crystal	space group	functional	volume [Å³/atom]
gallium aluminum bismuth antimonide Ga2Al2Bi3Sb	C2	r2SCAN+rVV10	31.0
Ta2GeSi3	Amm2	DFT (r2SCAN)	14.9